HfVO4 (No. 47) by MACE-MPA-0 (machine-learned potential) (remark: without LO-TO splitting) => highest phonon wavenumber at q = 0 (without LO–TO splitting) 807 cm⁻¹
NbV5W4 (P4/mmm), (110) surface, 8.6 Å film by HSE06 (remark: doubtful: it includes the strain energy of another functional's geometry) => γ_surf 3.02 J/m2
Mg2Cd2HgSeTe4 (No. 5) by LDA => calculated electronic band gap 0.78 eV
Ge4S2SeTe (No. 160), (11-20) surface, d_slab = 3.9 Å by HSE06 => valence band maximum below the vacuum level 5.32 eV
Mg2RuGa3 (R-3m), Zn substituting for Ga, 1 in 12 by PBEsol => electronic density of states near the Fermi level (within about 0.4 eV) 0.392 states/eV per atom
Sc3Rh2In3 (No. 189), (10-10) surface, d_slab = 6.4 Å by HSE06 => calculated electronic band gap 0.00 eV
In6NP5 (No. 156), N_{In}[0] (site 1 of 6), simulation box of 36 atoms by r2SCAN => average outward displacement of the defect's nearest neighbors -0.431 Å, maximum atomic displacement in the host lattice 0.543 Å
CuPtSb (F-43m), (110) surface, 12.9 Å film by HSEsol (remark: doubtful: it includes the strain energy of another functional's geometry) => γ_surf 1.04 J/m2